{"compound": "AgCuCdSiS4", "space_group": "#82", "system": "point defect Tl_{Cd}, sublattice concentration 1/4", "method": "PBEsol", "substitution energy E_sub [eV]": 1.14}
{"compound": "AlB2-type YB2", "system": "point defect P_{B}, sublattice concentration 1/16", "method": "PBEsol", "substitution energy E_sub [eV]": -1.46}
{"compound": "Pt3In2", "space_group": "#194", "system": "point defect Rh_{Pt}, sublattice concentration 1/24", "method": "r2SCAN+rVV10", "remark": "doubtful", "substitution energy E_sub [eV]": 0.48}
{"compound": "PtCuTe4", "space_group": "#10", "system": "point defect Co_{Cu}, sublattice concentration 1/8", "method": "LDA", "remark": "doubtful: it includes the strain energy of another functional's geometry", "substitution energy E_sub [eV]": -0.84}